Computed values

| Crystal | Method | Remark | Result |
|---|---|---|---|
| the gas-phase dissociation TeO2Cl → TeO2 + Cl | ωB97M-V//ωB97X-D3(BJ) | not checked against measurements | bond dissociation energy at 0 K 1.27 eV |
| Pt adatom on a freestanding 1T-phase PtSe2 monolayer | rev-vdW-DF2 | not checked against measurements | defect formation energy in the neutral charge state, with the Pt chemical potential set by fcc Pt 2.32 eV; E_f (q = 0, Pt-rich) 2.32 eV; E_f (q = 0, Se-rich) 3.19 eV |